DFT results

Sn2Pb2SeTe3 [Cmmm] | DFT-r2SCAN | cell volume per atom: 32.4 Å³/atom
Cs3Na3Bi2 [P3m1] | PET-OMAD-S (machine-learned potential) | formation enthalpy: -0.37 eV per atom
ScAgSi2 [P4/nmm] | DFT-HSE06 | formation enthalpy: -0.23 eV per atom
Au3VSSe3 [R3m] | HSE12s | electron band mass: 2.48 m₀
ZrNbC [P-3m1], at 5 GPa | DFT-HSE06 | DOS within ~0.4 eV of EF: 0.406 states/eV per atom
NiPt3Se4 [Fmmm] | PBEsol+DMFT | maximum dynamically screened moment of a d shell in the paramagnetic state: 0.506 μB | highest instantaneous on-site magnetic moment of the d electrons: 1.025 μB | mass enhancement factor: 1.825
Pd2AgCu3 [Fddd] | DFT-r2SCAN | crystallographic density Dx: 10.37 g/cm³ | mean nearest-neighbour distance: 2.643 angstrom | a-axis lattice constant: 5.301 angstrom | cell parameter along the b axis: 7.769 angstrom | cell length c: 15.91 angstrom | shortest distance between palladium and a neighbouring atom: 2.635 angstrom
CdSc2O4 [P-42m] | DFT-r2SCAN | calculated direct band gap: 3.324 eV
CaTiN2O8 [P-3] | MACE-MPA-0 (machine-learned potential) | lowest optical-branch frequency at the BZ center (negative for an imaginary mode): -83.03 cm-1
C4Si [R3m] | PET-MAD-S 1.6+D3(BJ) (machine-learned potential) | cell volume per atom: 7.4 Å³/atom
Pd2AlPb [P21/c] | PET-MAD-S 1.6 (machine-learned potential) | bulk elastic modulus: 98 GPa
MnNi5Zn6 [Immm] | PBEsol+DMFT | maximum dynamically screened moment of a d shell in the paramagnetic state: 3.084 μB | highest instantaneous on-site magnetic moment of the d electrons: 3.289 μB